Calculated properties

| formula | space group | functional | interband ε2 (3 eV) | interband ε2 (5 eV) |
|---|---|---|---|---|
| Ni2InTe | Pbcm | r²SCAN | 13 | 8.9 |
| HfAuZn₂ | No. 63 | r²SCAN | 14 | 10 |